amorphous HfO₂ surface with an OH density of 6.7 nm⁻², reaction SiMe2(C2H4CF3)(NMe2) → SiMe2(C2H4CF3)* + NMe2* (SiMe2(C2H4CF3)(NMe2) = (dimethylamino)dimethyl(3,3,3-trifluoropropyl)silane), 1.19 nm² cell, gas at 10 Pa by transition-state theory on optB88-vdW//r²SCAN+rVV10 (remark: r2SCAN+rVV10 missed its lab check on sticking probabilities; one patch of a glass that a learned potential made; other bonds change too; the product can fall back, so it assumes a further step that takes 1 s; the saddle covers only part of the step; with estimated vibrations) => log10(r_net / s⁻¹) per site at 150 °C, competing reactions neglected -9.5, log10(r_net / s⁻¹) per site at 250 °C, competing reactions neglected -10.8, log10(r_net / s⁻¹) per site at 350 °C, competing reactions neglected -11.8, log10(r_net / s⁻¹) per site at 450 °C, competing reactions neglected -12.5